## ClF3 on the chlorinated rutile TiO2(110) surface carrying 2.6 terminal and 2.6 bridging Cl atoms per nm², non-dissociative adsorption, θ = 0.87 nm⁻²
r2SCAN+rVV10 in VASP results
remark: not checked against measurements; depends on the slab's thickness; at best metastable, as a reacted form is lower in r2SCAN+rVV10
E_slab+ads − E_slab − E_ads,free: -1.16 eV

## HfCl4 adsorbed on Si0.5Ge0.5(100), with OH on each dimer's Si and H on its Ge, on alternate sides of the row, coverage 0.82 per nm², intact
rev-vdW-DF2//r2SCAN+rVV10 results
remark: not checked against measurements; one random arrangement of the alloy
E_slab+ads − E_slab − E_ads,free: -1.05 eV

## AlCl3 on Ta-ended bare θ-TaN(0001), non-dissociative adsorption, θ = 1.12 nm⁻²
rev-vdW-DF2 results
remark: the same calculation in r2SCAN+rVV10 missed its lab check; counts from the monomer, though the vapour can be largely dimers; the surface is metastable, as it has a lower form; at best metastable, as a reacted form is lower in r2SCAN+rVV10
E_slab+ads − E_slab − E_ads,free: -2.59 eV

## pyridine adsorbed on a free monolayer of MoS2, with one top S in 16 missing, coverage 0.72 per nm², intact
ωB97M-V//r2SCAN+rVV10 results
remark: not checked against measurements
E_slab+ads − E_slab − E_ads,free: -0.57 eV

## TaCl5 adsorbed on α-cristobalite SiO2(101) with a mixed termination of 2.4 trimethylsiloxy and 2.4 OH nm⁻², non-dissociative adsorption, θ = 0.61 nm⁻²
r2SCAN+rVV10 results
remark: not checked against measurements; distant slab atoms move, so it may depend on the cell's size; one of several forms of this termination
E_slab+ads − E_slab − E_ads,free: -0.90 eV

## MoO2Br2 on B/Mo(110) at an B precoverage of 23.2 atoms/nm², in-plane cell area 1.12 nm²
RPBE//rev-vdW-DF2 results
remark: the same calculation in rev-vdW-DF2 missed its lab check on clean surfaces
chemisorption or physisorption energy (negative if bound): 0.30 eV

## Ru(EtCp)2 adsorbed on Ru(10-11)
RPBE//rev-vdW-DF2 results
remark: the same calculation in rev-vdW-DF2 missed its lab check
chemisorption or physisorption energy (negative if bound): 0.57 eV
formation energy with Ru(s), CH4(g) and H2(g) as reference states: 16.56 eV

## SiCl3 adsorbed on the clean Cu(111) surface, non-dissociative adsorption, θ = 1.14 nm⁻²
rev-vdW-DF2 results
remark: the same calculation in r2SCAN+rVV10 missed its lab check
E_slab+ads − E_slab − E_ads,free: -2.27 eV

## HfCl4 adsorbed on amorphous HfO2 with 6.7 OH per nm², coverage 0.84 per nm², intact
RPBE-D3//r2SCAN+rVV10 results
remark: not checked against measurements; one small patch, and a learned potential made the glass
E_slab+ads − E_slab − E_ads,free: -2.17 eV

## iPrOH adsorbed on hydroxylated wurtzite ZnO(10-10), with 3.0 terminal OH, 3.0 bridging OH and 3.0 H2O per nm², non-dissociative adsorption, θ = 0.75 nm⁻²
ωB97M-V//r2SCAN+rVV10 results
remark: not checked against measurements
E_slab+ads − E_slab − E_ads,free: -0.79 eV

## SiH3 adsorbate on TiN(111) capped with a saturated NH layer in place of the next N layer, non-dissociative adsorption, θ = 1.08 nm⁻²
r2SCAN+rVV10 results
remark: not checked against measurements; an idealized termination
E_slab+ads − E_slab − E_ads,free: -1.81 eV

## AlI3 on Al-terminated θ-CuAl2(001)
rev-vdW-DF2 results
remark: this method missed its lab check; some starts fell apart, so it may be short-lived
chemisorption or physisorption energy (negative if bound): -2.18 eV
formation energy with Al(s), HI(g) and H2(g) as reference states: -4.89 eV

## Ta(CH3O)5 adsorbed on the CH3-precovered Al-terminated Al3Ta(110) surface (7.5 CH3/nm²), in-plane cell area 1.86 nm²
optB88-vdW//rev-vdW-DF2 results
remark: the same calculation in rev-vdW-DF2 missed its lab check on clean surfaces
chemisorption or physisorption energy (negative if bound): -0.84 eV

## AlHMe2 adsorbed on hydroxylated α-Al2O3(0001), with 15.3 bridging OH per nm², non-dissociative adsorption, θ = 0.73 nm⁻²
RPBE-D3//r2SCAN+rVV10 results
remark: not checked against measurements; counts from the monomer, though the vapour can be largely dimers
E_slab+ads − E_slab − E_ads,free: -1.66 eV

## Si2H6 adsorbed on Cl-terminated Si(100)-(2×1) with one Cl per dimer atom, non-dissociative adsorption, θ = 0.85 nm⁻²
ωB97M-V//r2SCAN+rVV10 results
remark: not checked against measurements; at best metastable, as a reacted form is lower in r2SCAN+rVV10
E_slab+ads − E_slab − E_ads,free: -0.27 eV

## octafluorocyclobutane adsorbed on bare RuAl(110), coverage 1.00 per nm², intact
rev-vdW-DF2 results
remark: the same calculation in r2SCAN+rVV10 missed its lab check
E_slab+ads − E_slab − E_ads,free: -0.28 eV

## adsorbed BF3 on clean CoSi2(111) with a Si–Co–Si triple layer as the outermost layer, non-dissociative adsorption, θ = 0.91 nm⁻²
r2SCAN+rVV10 results
remark: not checked against measurements; at best metastable, as a reacted form is lower in r2SCAN+rVV10
E_slab+ads − E_slab − E_ads,free: -0.25 eV

## cyclo[C(CHCH3)CHCHCHCH] adsorbed on Ni/Si-terminated NiSi(111)
rev-vdW-DF2 results
remark: this method missed its lab check
chemisorption or physisorption energy (negative if bound): -2.38 eV
formation energy relative to CH4(g) and H2(g): 5.90 eV

## β-phase Si3N4(10-10) with 4.5 NH2 and 4.5 NH per square nanometre and NH3 adsorbed on it, non-dissociative adsorption, θ = 0.76 nm⁻²
rev-vdW-DF2//r2SCAN+rVV10 results
remark: not checked against measurements
E_slab+ads − E_slab − E_ads,free: -0.38 eV

## SiH2Cl2/W(110) adsorption system
RPBE//rev-vdW-DF2 results
remark: the same calculation in rev-vdW-DF2 missed its lab check; some starts fell apart, so it may be short-lived
chemisorption or physisorption energy (negative if bound): -1.83 eV
E_form (ref. HCl(g), SiH4(g), H2(g)): -3.26 eV

## aniline adsorbed on Ge(100)-(2×1), with one H on each dimer atom, coverage 0.78 per nm², intact
HSE06-D3//r2SCAN+rVV10 results
remark: not checked against measurements
E_slab+ads − E_slab − E_ads,free: -0.50 eV

## BCl3 adsorbate on a clean GaAs(110) substrate, non-dissociative adsorption, θ = 0.74 nm⁻²
rev-vdW-DF2//r2SCAN+rVV10 results
remark: the same calculation in r2SCAN+rVV10 missed its lab check
E_slab+ads − E_slab − E_ads,free: -0.96 eV

## CO on unpassivated hexagonal La2O3(0001), non-dissociative adsorption, θ = 0.83 nm⁻²
r2SCAN+rVV10 results
E_slab+ads − E_slab − E_ads,free: -0.31 eV

## O2 adsorbed on Rh(111) precovered with 11.9 O per nm², 1.01 nm² cell
r2SCAN+rVV10//rev-vdW-DF2 results
remark: the same calculation in rev-vdW-DF2 missed its lab check on clean surfaces; the slab's lower magnetic state isn't used
chemisorption or physisorption energy (negative if bound): -0.44 eV

## iPrOH adsorbed on bare MgO(100), coverage 0.71 per nm², intact
ωB97M-V//r2SCAN+rVV10 results
E_slab+ads − E_slab − E_ads,free: -0.78 eV

## Ti(CH3CH(CH3)O)4 adsorbed on Si-terminated C54-TiSi2(111)
optB88-vdW//rev-vdW-DF2 results
remark: the same calculation in rev-vdW-DF2 missed its lab check
chemisorption or physisorption energy (negative if bound): -2.07 eV
formation energy taking Ti(s), CH4(g), H2O(g) and H2(g) as the reference states: 1.73 eV

## SiBr3I on Si-terminated TiSi(210) (b < c < a setting)
optB88-vdW//rev-vdW-DF2 results
remark: the same calculation in rev-vdW-DF2 missed its lab check; some starts fell apart, so it may be short-lived
chemisorption or physisorption energy (negative if bound): -1.06 eV
ΔE_f [HBr(g)/SiH4(g)/HI(g)/H2(g) reference]: -4.06 eV

## MoOI4 adsorbate on Mo3Si(110), Si-terminated
r2SCAN+rVV10//rev-vdW-DF2 results
remark: the same calculation in rev-vdW-DF2 missed its lab check
chemisorption or physisorption energy (negative if bound): -4.62 eV
formation energy taking Mo(s), HI(g), H2O(g) and H2(g) as the reference states: -5.52 eV

## dicobalt hexacarbonyl tert-butylacetylene adsorbed on 4H-SiC(0001), with one H on each top Si atom, non-dissociative adsorption, θ = 0.64 nm⁻²
HSE06-D3//r2SCAN+rVV10 results
remark: not checked against measurements
E_slab+ads − E_slab − E_ads,free: -0.81 eV

## SiFI3 adsorbate on NbSi2(10-12), Si-terminated
optB88-vdW//rev-vdW-DF2 results
remark: the same calculation in rev-vdW-DF2 missed its lab check
chemisorption or physisorption energy (negative if bound): -0.82 eV
ΔE_f [HF(g)/SiH4(g)/HI(g)/H2(g) reference]: -4.09 eV

## Hf(OtBu)4 adsorbed on bare β-Mo2N(001), non-dissociative adsorption, θ = 0.69 nm⁻²
r2SCAN+rVV10 results
remark: this method missed its lab check; the surface is metastable, as it has a lower form
E_slab+ads − E_slab − E_ads,free: -4.57 eV

## NH3 adsorbed on a free monolayer of WS2, coverage 0.72 per nm², intact
ωB97M-V//r2SCAN+rVV10 results
remark: not checked against measurements
E_slab+ads − E_slab − E_ads,free: -0.17 eV